First-principles data

rhombohedral Mg₂TiSiO₆ in R3, no. 146 | DFT (PBE) (remark: doubtful: it includes the strain energy of another functional's geometry) | mixing enthalpy with respect to R3c MgSiO₃ and R3c MgTiO₃: -4.160 meV/atom